DFT results

According to r2SCAN, a neutral v_Cu center in Sc4IrNiCu2 (R-3m) (32-atom supercell, referenced to the pure elements) has a formation energy of 0.8 eV. At the PBEsol level, the (001) surface plane of CuPSe (Pnma) (film thickness 10.7 Å) shows a surface energy per unit area of 1.1 J/m^2. At the PBEsol level, the (10-10) surface plane of TaCo (P63/mmc) (film thickness 8.6 Å) shows a theoretical bandgap energy of 0.0 eV. According to r2SCAN+rVV10, Ti2Co2In (P4/mbm) has a mean density of states in a window of roughly ±0.2 eV centred on EF of 0.738 states/eV per atom.